Calculated properties

Crystal & Space group & Case & Functional & Remark & Result \\
\hline
amorphous InGaO_x (In/Ga = 3/1) & - & Ga atom (bonded to 4 O; 2.38 Å from the defect) at interstitial H (charge -1; as H on metal; nearest metals In at 1.8 Å, In at 2.3 Å, Ga at 2.4 Å, Ga at 2.6 Å and Ga at 2.9 Å) & DFT (r2SCAN) & such values missed their lab check; a learned potential made the glass; it may ionize in a larger cell; usually not the lowest form at this charge; the sign means little, as η is near 1 & ⁷¹Ga NMR quadrupolar coupling parameter C_Q -11.9 MHz; asymmetry parameter of the nuclear quadrupole interaction 0.99 \\
baddeleyite (ZrO$_2$) & - & defect pair of substitutional N on the O site and substitutional N on the O site, charge +2, spin 1, on the O site with 3 Zr at a mean 2.09 Å and the O site with 3 Zr at a mean 2.09 Å, about C1 symmetry, nucleus: Zr with 6 O at 2.03 to 2.31 Å and 1 N at 2.35 Å, 3.13 Å from the atom with the most spin & hybrid DFT (HSE06) & the ground state is unsure; the isotropic part lacks core polarization & ⁹¹Zr dipolar hyperfine term T (A∥ = a$_{iso}$ + 2T) -3.74 MHz \\
CaMgSi$_2$O$_6$ with an amorphous structure & - & one N2 molecule, at one cell's bottleneck, in a ring of 1 Ca, 1 Mg, 4 Si and 6 O atoms, centred 1.71 Å from the nearest atom of the undisturbed glass, closest contact N to Ca 2.47 Å & transition-state theory on r2SCAN+rVV10 & not checked against measurements; a learned potential made the glass; bonds of the glass change; uncertain by an order of magnitude or more; a real film may be far more permeable & log10 of that cell's dilute-gas permeability in mol/(m s Pa) at 25 °C -48.7; log10 of that cell's dilute-gas permeability in mol/(m s Pa) at 200 °C -36.4; log10 of that cell's dilute-gas permeability in mol/(m s Pa) at 400 °C -30.1; log10 of that cell's dilute-gas permeability in mol/(m s Pa) at 900 °C -23.6 \\
NbAl$_3$ & I4/mmm, no. 139 & vacancy-mediated Cd diffusion, substituting for Al, as a complex with a vacant Al site & DFT (r2SCAN) & - & Bader charge of Cd in the lowest-energy configuration -0.90 e; local magnetic moment on Cd in the most stable configuration 0 Bohr magnetons; ΔV$_{rel}$ (ground state) 3.4 Å3; minimum Cd-Al distance in the ground state 2.70 Å; minimum Cd-Nb distance in the ground state 2.91 Å \\
the reaction Pt(CH3)3(Cp)* → Pt(cyclo[CCHCHCHCH])(CH3)3* + H* on Si-terminated PtSi(011) (axes b < a < c) precovered with 3.8 N(CH3)2 per nm² & - & 1.58 nm² cell & RPBE//rev-vdW-DF2 & the reactant is unbound in this method, so this means little & forward activation barrier from the adsorbed reactant 2.13 eV \\
a-Si$_3$N$_4$ with F and NH (rearranged structure) & - & one impact of a neutral 5 eV O atom, straight down the normal, aimed 1.77 Å off the H atom sitting 0.7 Å above the top and 1.30 Å off the N atom at the top, slab at 0 K, depth measured downward from the host's highest atom, negative above & r2SCAN molecular dynamics & the total energy wasn't well conserved; one trajectory, not a mean; a learned potential made the glass & rise in potential energy 44.6 fs into the simulation 0.67 eV; rise in potential energy 60.2 fs into the simulation 1.12 eV; rise in potential energy 86.2 fs into the simulation 1.84 eV; rise in potential energy 125.1 fs into the simulation 1.61 eV; rise in potential energy 190.5 fs into the simulation 1.41 eV; rise in potential energy 231.2 fs into the simulation 1.21 eV \\
B-doped InGaZnO$_4$ (R3m, 25% of Zn sites substituted, 3.1×10²¹ cm⁻³) & - & crystal with separate Ga and Zn layers, neutral dopants in a periodic supercell, undoped r2SCAN lattice parameters, C$_s$ site symmetry, without SOC & TASK on r2SCAN geometries & not checked against measurements; the host is distorted throughout the cell; another form is close in energy, and other methods may prefer it & Fermi level relative to the conduction band minimum in the rigid-band model of the undoped host with the same number of electrons 1.899 eV; D(E$_F$) for rigid bands of the pure host at matched electron density 3.3e+21 per eV per cm³ \\
Ta(CH$_2$) adsorbed on the N-terminated (10$\bar{1}$1) surface of ε-TaN & - & - & optB88-vdW//rev-vdW-DF2 & the same calculation in rev-vdW-DF2 missed its lab check & formation energy relative to Ta(s), CH$_4$(g) and H$_2$(g) 1.20 eV \\
c-Si & - & defect pair of substitutional Au and substitutional Ga, charge +1, spin 1/2, about Cs symmetry, nucleus: Si with 4 Si at 2.36 Å, 3.78 Å from the atom with the most spin & PBEsol on HSE06 geometries & the isotropic part lacks core polarization & ²⁹Si isotropic hyperfine coupling constant -8.23 MHz; ²⁹Si anisotropic hyperfine parameter b (with A∥ = a + 2b) -2.72 MHz \\
reconstructed bare m-HfO$_2$ (001) doped with S on O sites (8.5 nm⁻²) & - & recoil ejection of Hf from the surface, kick along the outward normal to the Hf atom, which has 2 Hf-O and 4 Hf-S bonds to the surface and lies 1.38 Å below the highest atom, 1.06 nm² cell at 0 K, one trajectory after a recoil of 14.1 eV, the departing fragment being the kicked atoms with any ligands that hung on them, less any that have broken away & r2SCAN molecular dynamics & may be off, as the trajectory didn't conserve energy well & peak binding force on the escaping fragment 6.34 eV/Å; height gained by the departing fragment at the maximum pull-back force 3.84 Å \\
2H-AlN & - & defect pair of substitutional Ti on the Al site and the H interstitial, charge -1, spin 1/2, about Cs symmetry, nucleus: H with 1 Ti at 1.73 Å and 2 Al at 1.79 Å, part of the defect, 1.73 Å from the atom with the most spin & r2SCAN on HSE06 geometries & - & A$_{iso}$(¹H) -20.8 MHz; ¹H anisotropic hyperfine constant b (A∥ = a + 2b) 11.9 MHz; Voronoi atomic spin population ρ 0.041 electrons \\
Si dangling bond (backed by three Si) with added SH near the Al$_2$O$_3$/Si(001) interface & - & top interface Al$_2$O$_3$/Si(001), no. 1, 0.9 Å on the Si side & DFT (r2SCAN) & one site in one model; shallow levels aren't counted; a lower structure may be missing; the passivant also bonds to other atoms & equilibrium charge state for any Fermi level position in the Si gap 0.00 e \\
Mg3CdTe4 & P-43m & C on Mg's site, an ordered alloy & hybrid DFT (HSE06) & - & nearest-neighbor C-Mg distance (charge state -3) 2.05 Å; off-center distance of the C dopant, charge state -3 2.74 Å \\
adsorbed AlCl3 → adsorbed AlCl2 + adsorbed Cl on Al/Ni-terminated NiAl(110) bearing 1.2 iPr-amd ligands per nm² & - & 1.64 nm² cell, iPr-amd: N,N'-diisopropylacetamidinate & r2SCAN+rVV10//rev-vdW-DF2 & the same calculation in rev-vdW-DF2 missed its lab check on clean surfaces' barriers; the barrier may be too high, as the path starts above the reactants' lowest state & forward activation barrier from the adsorbed reactant 0.54 eV; E$_{TS}$ − E(gas-phase reactant) -1.35 eV \\
interstitial germanium impurity in amorphous hydrogenated carbon (a-C:H, 36% H) & - & q = 0, mean over supercells & DD-PBE0 on r2SCAN geometries & not checked against measurements; the glass is a bond-switching model; an electronic state is unsure; charge or spin leaves the guest in some cells; a lower path may be missing; the glass settles at the lowest site, which raises the barrier & migration barrier over 10 Å from the lowest-energy site 2.80 eV \\
W(CO)$_6$ on W(110) with one threefold-hollow O per two surface W atoms in a (2×1) arrangement & - & adsorbed as the whole molecule, 0.88 per square nanometre & vdW-DF2 & at best metastable, as a reacted form is lower in r2SCAN+rVV10 & length of the shortest adsorbate-to-surface C-W bond 2.18 Å \\
amorphous InGaZnO$_4$ with a surface OH density of 6.9 nm⁻² & - & reaction O-H* + SiH2I2 → O-SiH2I* + HI (first ligand exchange), simulation box cross-sectional area: 1.16 nm2 & HSE06-D3(BJ)//r2SCAN+rVV10 & one patch of a glass that a learned potential made & calculated E$_{gap}$ (thin slab, incl. surface states, before reaction) 3.01 eV; slab HOMO energy vs. vacuum before reaction -6.69 eV; slab LUMO energy relative to vacuum before the reaction step -3.68 eV; calculated band gap of the thin slab after the reaction step (surface states included, any gas-phase product removed) 2.94 eV; top of the slab's occupied states referenced to vacuum after the step once any gaseous product has left -6.89 eV; energy of the slab's lowest unoccupied state relative to the vacuum level after reaction and removal of any gas-phase product -3.95 eV \\
Sc(Me-amd)Cp2 adsorbed on Al/Sc-terminated Al3Sc(111) precovered with 6.9 H per nm² & - & 2.03 nm² cell, Me-amd: N,N'-dimethylacetamidinate & optB88-vdW//rev-vdW-DF2 & the same calculation in rev-vdW-DF2 missed its lab check on clean surfaces; the search may have missed a lower arrangement of the layer & E$_{ads}$ (negative if bound) -1.10 eV; E$_{ads}$ − E$_{ads}$(clean surface), positive if weaker 0.22 eV \\
4H-SiC & - & defect pair of antisite Si on the C sublattice and substitutional vanadium on the Si site, polytype 4H, total charge Q = +3, local symmetry Cs & HSE06 at r2SCAN's lattice & - & smallest bond length r(Si–C) at the defect centre 1.765 Å \\
single Rh adatom on one-layer MoTe$_2$ & - & - & HSE06//r2SCAN+rVV10 & the same calculation in r2SCAN+rVV10 missed its lab check on barriers & hopping diffusion barrier E$_{hop}$ along the lowest-barrier direction 0.713 eV \\
wurtzite GaN & P63mc & Mg on Ga's site next to Zn on Ga's site, in its lowest form at each charge & DFT (r2SCAN) & its two charges lie on unlike sites or axes; not checked against measurements & charge-state transition level (1-/0) referenced to the VBM 0.22 eV; pressure coefficient of the (0/-1) charge transition level with respect to the valence band edge 2 meV/GPa; d(E$_C$ − E$_T$)/dp, 0/-1 level 33 meV/GPa \\
(110)-oriented GaP with a clean surface & - & etch step (*P)2(*PH)GaBr → the surface without it + GaBr(g) (GaBr leaving; once the site has reacted with 1 HBr), periodic surface cell, 1.25 nm² in area & HSE06-D3(BJ)//r2SCAN+rVV10 & not checked against measurements; a spin crossing wasn't calculated; it's only for a move to another site; the saddle may be that of another motion & effective activation energy E$_a$,eff (largest uphill climb from any state to a later one, desorption included) 3.53 eV \\
amorphous As2Se3 & - & reaction Se-Se + H2 → Se-H + H-Se of one molecule with one Se-Se bond, at one 2.37 Å bond picked as typical, with the attacked Se bonded to 1 Se and 1 As, and the leaving Se to 1 Se and 1 As at an angle of 101° to the bond, at the transition state & r2SCAN+rVV10 & a learned potential made the glass; other bonds change too & magnitude of the imaginary frequency with all other glass atoms fixed 214 cm^-1; d(Se_attacked–Se_leaving) 3.89 Å; Se···H separation of the attacked centre and the guest molecule's attacking atom 2.02 Å; distance between the attacking H of the molecule and the transferred H 0.83 Å; Se···H distance (leaving atom to transferred atom) 1.98 Å \\
aniline adsorbed on Ge(110), with one H on each top Ge atom & - & adsorbed as the whole molecule, 0.74 per square nanometre & r2SCAN+rVV10 & - & surface preparation energy (distortion to the adsorption geometry) 0.01 eV; adsorbate preparation energy 0.00 eV; interaction energy (E$_{int}$) of the distorted fragments, adsorbate and surface -0.50 eV; nonlocal dispersion component of E$_{ads}$ -0.30 eV \\
homogeneous gas-phase protolytic reaction between SiHCl$_3$ and CH$_3$CH$_2$OH producing SiHCl$_2$OCH$_2$CH$_3$ and HCl & - & - & transition-state theory with Eckart tunneling on PW6B95-D3(BJ)//ωB97X-D3(BJ) & the same calculation in ωB97M-V missed its lab check on rates; part of the path wasn't followed, so the barrier may be higher & log₁₀ of the second-order rate constant (cm³ molecule⁻¹ s⁻¹) in the infinite-pressure limit at 100 °C -21.4; log₁₀ of the second-order rate constant (cm³ molecule⁻¹ s⁻¹) in the infinite-pressure limit at 200 °C -20.1; log₁₀ of the second-order rate constant (cm³ molecule⁻¹ s⁻¹) in the infinite-pressure limit at 300 °C -19.2; log₁₀ of the second-order rate constant (cm³ molecule⁻¹ s⁻¹) in the infinite-pressure limit at 400 °C -18.5 \\
an O vacancy near the interface of amorphous HfO2 on amorphous SiO2 & - & 0.8 Å into the amorphous SiO2 from interface 1 & HISS & one site in one model; a metastable level in HSE06; a nearby site is lower; a lower state of another sort isn't counted; includes a wider rearrangement of the stack; an unsure charge correction; the same calculation in HSE06 missed its lab check & Fermi level above the amorphous HfO$_2$ VBM at which charge states -1 and -2 have equal formation energy 4.89 eV \\
α-cristobalite SiO2(101) with 4.9 single silanols per nm² & - & band of the Si-O stretch of OH bonded to Si (mixed with the wag of CH2 bonded to C and Ru; motion of the slab's own bonds; the higher in wavenumber of 2 such; one mode per cell) at the reacting site after the step O-H* + Ru(EtCp)(dmpd) → O-Ru(dmpd)* + EtCpH (dmpd = 2,4-dimethylpentadienyl), 1.6 nm² cell & DFT (PBEsol) & not checked against measurements; the product may have lower forms; rough, from few k-points & per-cell infrared absorption intensity summed over x and y in the surface plane 110 km/mol \\
oxygen interstitial (O_i) in amorphous In-Ga oxide with In:Ga = 1:5 & - & averaged over sites & DD-PBE0 + transition-state theory with r2SCAN prefactors & a learned potential made the glass; not checked against measurements; it may sooner change its charge at most sites; a lower hop is often missed & log10 of the O-O bond-switching rate per second to another O pair over the lowest barrier, charge 0, T = 100 °C -7.2; log10 of the O-O bond-switching rate per second to another O pair over the lowest barrier, charge 0, T = 250 °C -1.3; log10 of the O-O bond-switching rate per second to another O pair over the lowest barrier, charge 0, T = 400 °C 1.9 \\
SiHCl$_3$* dissociation to SiHCl$_2$* + Cl* over I-precovered (5.9 nm⁻²), Si-terminated C54-TiSi$_2$(111) & - & slab area 1.36 × 10⁻¹⁴ cm² per cell & harmonic transition-state theory on RPBE//rev-vdW-DF2 & the surface itself rearranges; an adsorbed state may be short-lived; the layer has a lower arrangement that the search missed; only an estimate, as no saddle converged & base-10 logarithm of the per-site reverse rate constant in s⁻¹ at 300 °C and unit coverages 0.5 \\
Mg_6 on ML 1T-HfS$_2$ & - & without surface reaction & DFT (PBEsol) & the same calculation in r2SCAN+rVV10 missed its lab check; the flat form isn't level & energy change on going from the flat-lying to the heaped or upright form -0.61 eV \\
amorphous GaZnO_x (Ga/Zn = 2/1) & - & O atom (bonded to 2 Ga at 1.80 to 1.83 Å), pristine, quenched model 6 & r2SCAN with semicore states & such values missed their lab check; a learned potential made the glass & ¹⁷O quadrupole coupling constant (C_Q) -5.26 MHz \\
TiO$_2$:Sr (rutile, 1 Sr_Ti + 1 V_O in 12 f.u.) & - & most favorable arrangement found, P1 symmetry, no external stress & r2SCAN+rVV10 & not checked against measurements; the rutile cell is probably only metastable; the rutile cell is partly reconstructed; the rutile cell can't hold a distortion that may lower it & O-projected weight of the valence band edge 0.97; Ti-projected weight of the conduction band edge 0.94; O-projected weight of the conduction band edge 0.05 \\